Simulation summary

Experiment gives CdSiAs2 (I-42d) a band gap of 1.6 eV (chalcopyrite, 298 K). We ran HSE06+D3 on chalcopyrite cadmium silicon diarsenide (I4̄2d) and found that its calculated VBM–CBM gap is 1.7 eV.

Measurements on ZnIn2Te4 (I-4) find a band gap of 1.4 eV (indirect, photoconductivity). We ran r²SCANh on defect chalcopyrite zinc indium telluride and found that its calculated VBM–CBM gap is 1.9 eV.